We ran LAK on r²SCAN geometries on B-doped AlN (P63mc, 2.78% of Al sites substituted, 1.3×10²¹ cm⁻³) (periodic array of neutral dopants, at the undoped r2SCAN lattice, no spin-orbit coupling) (remark: not checked against measurements) and found that its electron–dopant scattering potential (rms matrix element × cell volume) for states 0.63 Å⁻¹ apart and 0.80 eV from the band edge is 40 eV Å³.

We ran LAK ΔSCF on r²SCAN geometries on the O atom (of those within 4 Å) whose 1s level changes most at an O vacancy holding one H (charge -1; with two electrons trapped on metals) in amorphous In-Zn oxide (In:Zn = 1:5) (remark: not checked against measurements; a learned potential made the glass; without the cell's charged background, about 0.2 eV higher per unit of positive charge; most sites may ionize in a larger cell; some sites include a lasting rearrangement of the glass; most sites are probably less stable than at charge +1) and found that its mean O 1s core-level binding-energy shift over 19 sites (relative to the O mean in the defect-free film) is -0.41 eV, its O 1s binding energy minus its mean over O atoms in the defect-free film, lowest of 19 sites is -0.84 eV, its ΔBE(O 1s) relative to the O mean in the defect-free film (max of 19 sites) is 0.20 eV, its O 1s core-level shift (CLS) from the mean O 1s binding energy of the defect-free film, averaged over the 4 sites with 2 In and 2 Zn nearest neighbours is -0.55 eV, its O 1s core-level shift (CLS) from the mean O 1s binding energy of the defect-free film, averaged over the 7 sites with 1 In and 3 Zn nearest neighbours is -0.35 eV and its avg. ΔBE(O 1s) (6 sites bonded to 4 Zn, vs. mean O BE of the defect-free film) is -0.32 eV.

We ran HISS on interstitial H near the interface of monoclinic HfO2(001) on amorphous SiO2 (0.2 Å into the amorphous SiO2 from interface 2, bonded to 1 O at charge +2, bonded to 1 Hf + 1 Si at charge -1) (remark: one site in one model; includes a wider rearrangement of the stack; its rebonding leaves an atom further out short of a bond; the H stays a proton, with its electrons on the stack's own atoms; the same calculation in HSE06 missed its lab check) and found that its effective correlation energy U_eff at charge state +1 is 5.25 eV and its effective correlation energy U_eff at charge state 0 is -1.05 eV.

When the (H_i + Zn_Ga) complex in β-Ga2O3 (charge +1, spin 1/2, on the Ga site with 4 O at a mean 1.84 Å, about C1 symmetry, nucleus: Ga with 4 O at 1.81 to 1.86 Å, 3.3 Å from the atom with the most spin) is calculated with hybrid DFT (HSE06) (remark: the isotropic part lacks core polarization), the Fermi contact term for ⁶⁹Ga is -26.9 MHz and the ⁶⁹Ga anisotropic hyperfine parameter b (A∥ = a + 2b) is 0.47 MHz.

When the (Ti_Hf + Sr_Hf) complex in polar orthorhombic HfO2 (space group Pca21) (in its lowest form at each charge) is calculated with DFT (r2SCAN) (remark: not checked against measurements), the ΔV_rel (q = -2, EF = EV) is 11.5 Å³, the V_rel (q = -2, EF = CBM) is 7.9 Å³, the rate of change of the formation energy with equibiaxial tensile strain in (001), charge -2, Fermi level at the top of the valence band is -200 meV/% and the dE_f/dε (uniaxial stress ∥ [100], tensile ε > 0, q = -2, EF = E_VBM) is -34 meV/%.

When a Si dangling bond (backed by three Si) near the interface of HfSiO4 on Si(001) (0.6 Å into the Si from interface 1, the upper (001) face of Si against HfSiO4, total charge 0, reaction: among the atoms of Si• + HCl, a step that breaks Cl-H and forms Si-H) is calculated with RPBE (remark: one path at one site in one model; not checked against measurements), the IS energy referenced to the separated reactants, neutral dangling bond and gas-phase HCl is 1.32 eV.

When the (O_C + Be_C) complex in cubic diamond (C) (charge +1, spin 1/2, about Cs symmetry, nucleus: C with 3 C at 1.50 to 1.51 Å and 1 Be at 1.75 Å, with the most spin) is calculated with hybrid DFT (HSE06), the principal ¹³C hyperfine coupling constant of smallest magnitude is 30.6 MHz, the ¹³C hyperfine principal value A2 (intermediate in magnitude) is 31.2 MHz, the largest-magnitude principal component of the carbon-13 HFC tensor is 150 MHz and the core spin-polarisation contribution to the ¹³C Fermi contact term is -45.0 MHz.

We ran r²SCAN ΔSCF on HSE06 geometries on an added F atom (bonded to 2 Ga at 1.90 to 1.95 Å with an angle of 142°; 0.4 Å into the GaN from the interface at the Ga face (0001) of GaN) at an N vacancy with added F (charge 0; 0.4 Å into the GaN from the interface at the Ga face (0001) of GaN) in a stack of Al2O3 on GaN(0001) (remark: atoms' shifts narrowly missed their lab check; one small model of the interface; the glass has partly ordered) and found that its F 1s BE referenced to the GaN VBM (calibrated to a single experimental peak) is 684.25 eV.